{"formula": "Mo2S3", "sg": "P21/m", "xc": "r2SCAN", "remark": "the magnetic order is undecided", "largest local moment [μ_B]": 0.11, "net magnetization [T]": 0.02, "modulus of the electron spin polarization P(EF) [%]": 32, "E(lowest non-FM order) − E(FM) [meV per magnetic atom]": 4}